According to PBEsol, La3Al4Ge2 (space group P-62m) has a lowest zone-center optical phonon frequency (negative if imaginary) of 77.15 cm⁻¹.
According to r2SCAN, Cd3Hg2Zn3S8 (space group P3m1) (at 3 GPa) has a lowest zone-center optical phonon frequency (negative if imaginary) of 12.52 cm⁻¹.
According to PBEsol, Sr2OI2 (space group Ibam) has a lowest zone-center optical phonon frequency (negative if imaginary) of 47.45 cm⁻¹, a ⟨ε∞⟩ of 4.115 and a polarization-averaged long-wavelength refractive index of 2.029.
At the PBEsol level, CaCdZn2Se4 (space group Pmm2) shows a lowest zone-center optical phonon frequency (negative if imaginary) of 22.88 cm⁻¹.
At the BEEF-vdW level, BaFeO3 (space group Pm-3m) shows a lowest zone-center optical phonon frequency (negative if imaginary) of 72.50 cm⁻¹.
According to PBE0, Na2Ba2BiSb (space group P-4m2) has a lowest zone-center optical phonon frequency (negative if imaginary) of 26.58 cm⁻¹.
According to AM05, rutile GeO2 (space group P42/mnm) (+3.6% shear strain between [001] and [100]) has a lowest zone-center optical phonon frequency (negative if imaginary) of 98.86 cm⁻¹.
At the LDA level, TiPd2 (space group I4/mmm) (+2% uniaxial strain along [100]) shows a lowest zone-center optical phonon frequency (negative if imaginary) of 142.9 cm⁻¹.
According to LDA, SnMoTe4 (space group Cm) has a lowest zone-center optical phonon frequency (negative if imaginary) of 48.61 cm⁻¹.
At the r2SCAN level, Nb2GaC MAX phase (space group P63/mmc) (-1.2% biaxial strain in the (11-20) plane) shows a lowest zone-center optical phonon frequency (negative if imaginary) of 86.56 cm⁻¹.
At the r2SCAN level, Li4CuNBrCl (space group Imm2) (+0.5% biaxial strain in the (010) plane) shows a lowest zone-center optical phonon frequency (negative if imaginary) of 87.80 cm⁻¹, a ⟨ε∞⟩ of 4.032 and a polarization-averaged long-wavelength refractive index of 2.008.
According to PET-OMat-S (machine-learned potential), LaCuAgGe2 (space group I-4m2) has a lowest zone-center optical phonon frequency (negative if imaginary) of 52.47 cm⁻¹.